Calculated properties

| crystal | space group | case | theory | remark | result |
|---|---|---|---|---|---|
| clean amorphous Al2O3 surface | - | reaction Al(CH3COO)3* + 3 H* (on O) → Al vacancy holding 3 H + Al(CH3COO)3(g) at a top Al atom (originally bonded to 3 O), 1.11 nm² surface cell | rev-vdW-DF2//r2SCAN+rVV10 | not checked against measurements; one patch of a glass that a learned potential made | E_des(etch product) 3.74 eV |
| amorphous InGaZnO4 with a low mass density of 5.24 g cm⁻³ | - | O atom (neighbours Ga at 1.90 Å (which has 4 O), Ga at 1.95 Å (4 O), Zn at 2.11 Å (4 O), In at 2.27 Å (6 O)), defect-free quenched configuration #6 | r2SCAN | not checked against measurements; a learned potential made the glass | initial-state oxygen 1s core-electron binding energy minus its mean value in the film without defects 0.87 eV |
| bare W(110) surface | - | reaction HfCl4 → HfCl3* + Cl* at a full inhibitor layer of bis(dimethylamino)dimethylsilane (bound by SiMe2(NMe2)2 → SiC4H12N* + C2H6N*; 1.3 per nm²), less one molecule per cell,, 1.48 nm² supercell, gas pressure 10 Pa | transition-state theory on optB88-vdW//r2SCAN+rVV10 | not checked against measurements; the product can fall back, so it assumes a further step that takes 1 s; with estimated vibrations | log10 of the net rate per site in s⁻¹ at 150 °C, for this reaction in the absence of competing ones -1.6; log10 of the net rate per site in s⁻¹ at 250 °C, for this reaction in the absence of competing ones -1.2; log10 of the net rate per site in s⁻¹ at 350 °C, for this reaction in the absence of competing ones -0.9 |
| monoclinic HfO2 | P21/c | Au on Hf's site, net spin 0 μB at charge -1 and 1 μB at charge -2 | r2SCAN | this method missed its lab check | (-/2-) double acceptor level above the valence band 2.68 eV; (-/2-) double acceptor level below the conduction band 1.90 eV |